According to HSE06, ScTiP2 (R-3m) (at 15 GPa) (remark: without LO-TO splitting) has an ω_max(Γ) of 445 1/cm. At the DD-r2SCANH level, CuAu-ordered Ga0.5Al0.5N (P-4m2) (+1.12% shear strain between [100] and [001]) shows a calculated Eg^dir of 4.772 eV. According to r2SCAN, kappa-carbide Co3AlC (remark: without LO-TO splitting) has an ω_max(Γ) of 667 1/cm. At the LDA level, hcp metallic rhodium (at 8 GPa) shows a calculated VBM–CBM gap of 0.00 eV. Experimentally, Rh (phase not stated) at ambient pressure has a band gap of 0 eV (a metal, no gap).